DFT results

HfZrSnS6 (R3), sheet, 2 layers / HSE12 / E_vac − E_VBM 7.49 eV
Ge5SSe3Te(11-20) (#160), t_film = 4.0 Å / HISS / E_vac − E_VBM 5.52 eV
TlPS3 (Immm), (110) surface, 10.2 Å film / GGA-PBEsol / E_vac − E_VBM 5.69 eV
Mg2SeTe (R-3m), (11-20) surface, 12.1 Å film / SCAN / E_vac − E_VBM 5.08 eV